Calculated properties

Q: What does r2SCAN+rVV10 give for Cl2 on a (2×2)-O overlayer at hcp hollows on Ru(0001), θ_O = 1/4 ML (molecular adsorption, coverage 0.99 nm⁻²) (remark: a lower site may have been missed; at best metastable, as a reacted form is lower in r2SCAN+rVV10)?
A: The surface deformation energy is 0.00 eV, the deformation energy of the adsorbate is 0.00 eV, the interaction energy between the distorted adsorbate and distorted surface is -0.26 eV, the E_c^nl contribution to E_ads is -0.13 eV, the change in zero-point energy upon adsorption is 0.01 eV and the highest harmonic vibrational frequency of the adsorbate is 509 1/cm.

Task: estimate the r2SCAN+rVV10 result for RuO4 adsorbate on the (010) face of fluorinated β-Ga2O3, 2.9 terminal F/nm² and 8.7 bridging F/nm² (molecular adsorption, coverage 0.73 nm⁻²) (remark: the surface is metastable, as it has a lower form).
Answer: surface deformation energy 0.29 eV, deformation energy of the adsorbate 0.15 eV, interaction energy between the distorted adsorbate and distorted surface -1.63 eV, E_c^nl contribution to E_ads -0.35 eV, change in zero-point energy upon adsorption 0.04 eV and highest harmonic vibrational frequency of the adsorbate 997 1/cm

Q: What does r2SCAN+rVV10 give for EtNH2 adsorbed on bare Si(100), with buckled dimers (p(2×2)) (molecular adsorption, coverage 0.85 nm⁻²)?
A: The surface deformation energy is 0.20 eV, the deformation energy of the adsorbate is 0.04 eV, the interaction energy between the distorted adsorbate and distorted surface is -2.25 eV and the E_c^nl contribution to E_ads is -0.24 eV.

Task: estimate the r2SCAN+rVV10 result for SiH2 on bare C54-phase TiSi2(001) (molecular adsorption, coverage 0.64 nm⁻²) (remark: the thin slab distorts; the surface is metastable, as it has a lower form).
Answer: surface deformation energy 0.35 eV, deformation energy of the adsorbate 0.14 eV, interaction energy between the distorted adsorbate and distorted surface -4.30 eV, E_c^nl contribution to E_ads -0.19 eV, change in zero-point energy upon adsorption 0.13 eV and highest harmonic vibrational frequency of the adsorbate 2177 1/cm